Computed values

wurtzite ZnO(101̄0) face after fluorination to 11.9 F atoms per nm², C atom (bonded to 3 H and C; one of 2 alike) of intact adsorbed acetylacetone (enol), adsorbate coverage of 0.75 per nm² | r²SCAN+rVV10 (remark: the surface is metastable, as it has a lower form; at best metastable, as a reacted form is lower; a bond of the surface opens) | smallest bonded C–H distance 1.09 Å | length of the longest carbon–hydrogen bond 1.10 Å | d(C–C) 1.47 Å | vertical offset Δz from the highest non-H atom of the pre-adsorption surface 1.4 Å
amorphous SiO2 with 4.1 F per nm², C atom (bonded to 3 H and N; C-N 1.45 Å; one of 3 alike) of intact adsorbed Hf(NEtMe)4, coverage 0.69 per nm² | r²SCAN+rVV10 (remark: one small patch, and a learned potential made the glass; the surface is metastable, as it has a lower form) | smallest bonded C–H distance 1.09 Å | length of the longest carbon–hydrogen bond 1.10 Å | vertical offset Δz from the highest non-H atom of the pre-adsorption surface 4.1 Å
clean anatase-TiO₂(101) slab, C atom (bonded to 3 H and N; one of 6 alike) of intact adsorbed SiH(NMe2)3, adsorbate coverage of 0.86 per nm² | r²SCAN+rVV10 (remark: at best metastable, as a reacted form is lower) | smallest bonded C–H distance 1.09 Å | length of the longest carbon–hydrogen bond 1.10 Å | C-N bond distance 1.49 Å | vertical offset Δz from the highest non-H atom of the pre-adsorption surface 1.9 Å
clean (001) face of TiSi₂ in the C54 structure, C atom (bonded to 3 H and N; C-N 1.47 Å; one of 4 alike) of intact adsorbed Sn(NMe2)4, adsorbate coverage of 0.64 per nm² | r²SCAN+rVV10 (remark: the thin slab distorts; the surface is metastable, as it has a lower form; partly dissociated, with a bond stretched by over 18%; at best metastable, as a reacted form is lower) | smallest bonded C–H distance 1.09 Å | length of the longest carbon–hydrogen bond 1.10 Å | vertical offset Δz from the highest non-H atom of the pre-adsorption surface 3.0 Å
adsorbate-free Pt (111) facet, C atom (in C2H6N; bonded to 3 H and N; one of 2 alike) of the adsorbed product of the step Hf(NMe2)4 → Hf(NMe2)3* + NMe2*, adsorbate coverage of 0.94 per nm² | r²SCAN+rVV10 (remark: the program warned about the relaxation's electronic state; the product may have lower forms) | smallest bonded C–H distance 1.09 Å | length of the longest carbon–hydrogen bond 1.10 Å | C-N bond distance 1.47 Å | vertical offset Δz from the highest non-H atom of the pre-adsorption surface 2.7 Å
adsorbate-free Ir (111) facet, C atom (in C4H12N2Si; bonded to 3 H and N; one of 4 alike) of reacted SiH2(NMe2)2 (split into C4H12N2Si (on Ir) and 2 × H (on Ir)), adsorbate coverage of 0.98 per nm² | r²SCAN+rVV10 (remark: other products may be lower) | smallest bonded C–H distance 1.09 Å | length of the longest carbon–hydrogen bond 1.10 Å | C-N bond distance 1.46 Å | vertical offset Δz from the highest non-H atom of the pre-adsorption surface 4.1 Å
hydroxylated (001) surface of monoclinic HfO₂ with 7.6 bridging OH groups per nm², C atom (in C8H26N4Zr; bonded to 3 H and N; one of 8 alike) of reacted Zr(NMe2)4 (turned into C8H26N4Zr (with H2 from the slab, on O)), adsorbate coverage of 0.95 per nm² | r²SCAN+rVV10 (remark: other products may be lower) | smallest bonded C–H distance 1.09 Å | length of the longest carbon–hydrogen bond 1.10 Å | C-N bond distance 1.47 Å | vertical offset Δz from the highest non-H atom of the pre-adsorption surface 3.1 Å
clean Cu₂O(111) surface, C atom (in C8H21N2Si; bonded to 3 H and C; one of 5 alike) of reacted SiH2(NHtBu)2 (split into C8H21N2Si (on Cu and O) and OH (with O from the slab, with no bond to the surface)), adsorbate coverage of 0.81 per nm² | r²SCAN+rVV10 (remark: another termination may be more stable; the surface is metastable, as it has a lower form; includes a rearrangement of the slab; other products may be lower) | smallest bonded C–H distance 1.09 Å | length of the longest carbon–hydrogen bond 1.10 Å | d(C–C) 1.52 Å | vertical offset Δz from the highest non-H atom of the pre-adsorption surface 1.7 Å